r2SCAN meta-GGA predicts that Ca2 Ga4 Ir5 (No. 69) has an elastic shear modulus of 50.6 GPa, an E of 135 GPa, a lateral contraction ratio ν of 0.33, a mass density of 10.9 g/cm³, an incompressibility K of 133 GPa and an elastic anisotropy (universal index) of 0.22.
r²SCAN+rVV10 predicts that K2Cu(C2O4)2·4H2O (No. 14) has an elastic shear modulus of 11.4 GPa, an E of 29.9 GPa, a lateral contraction ratio ν of 0.31, a mass density of 2.30 g/cm³, an incompressibility K of 23.6 GPa and an elastic anisotropy (universal index) of 1.3.
r2SCAN meta-GGA predicts that In1 Ir1 Mg1 Ti1 (No. 216) has an elastic shear modulus of 45.0 GPa, an E of 122 GPa, a lateral contraction ratio ν of 0.36, a mass density of 9.50 g/cm³, an incompressibility K of 147 GPa and an elastic anisotropy (universal index) of 2.9.
r2SCAN meta-GGA predicts that Nb2 Si6 W1 (No. 21) has an elastic shear modulus of 159 GPa, an E of 377 GPa, a lateral contraction ratio ν of 0.19, a mass density of 7.03 g/cm³, an incompressibility K of 198 GPa and an elastic anisotropy (universal index) of 0.04.
r2SCAN meta-GGA gives Al1 Ga2 Rh1 Sc4 (No. 166) an elastic shear modulus of 40.2 GPa, an E of 106 GPa, a lateral contraction ratio ν of 0.32, a mass density of 5.09 g/cm³, an incompressibility K of 95.7 GPa and an elastic anisotropy (universal index) of 1.8.
r2SCAN meta-GGA predicts that Sc3Ag2Al2 (Cmmm) has an elastic shear modulus of 38.6 GPa, an E of 99.9 GPa, a lateral contraction ratio ν of 0.29, a mass density of 4.96 g/cm³, an incompressibility K of 80.0 GPa and an elastic anisotropy (universal index) of 1.0.
r2SCAN meta-GGA predicts that Hf1 N4 Zr3 (No. 221) has an elastic shear modulus of 161 GPa, an E of 403 GPa, a lateral contraction ratio ν of 0.25, a mass density of 8.84 g/cm³, an incompressibility K of 269 GPa and an elastic anisotropy (universal index) of 0.41.
r2SCAN meta-GGA gives Al1 P1 W1 (No. 107) an elastic shear modulus of 155 GPa, an E of 365 GPa, a lateral contraction ratio ν of 0.17, a mass density of 9.62 g/cm³, an incompressibility K of 182 GPa and an elastic anisotropy (universal index) of 0.29.